Computed values

At the TASK level, an O vacancy near the interface of SiO2 on Si3N4 (2.6 Å into the amorphous SiO2 from interface 2, at a site bonded to 2 Si) (remark: one site in one model; one charge is only metastable; the same calculation in HSE06 missed its lab check) shows an ε(+1/0) − E_VBM, a-Si₃N₄ of -0.27 eV.